BN (space group F-43m), C on B's site next to S on N's site, charge +1, spin 1/2, about C3v symmetry, nucleus: B with 4 N at 1.55 to 1.61 Å, 2.6 Å from the atom with the most spin, mean of 6 alike; DD-PBE0 on HSE06 geometries; isotropic ¹¹B hyperfine coupling a 3.13 MHz; axial ¹¹B hyperfine coupling b (A∥ = a + 2b) 1.05 MHz; quadrupole coupling eQVzz/h of ¹¹B 0.61 MHz; net spin on the atom (in its Voronoi cell) 0.009 electrons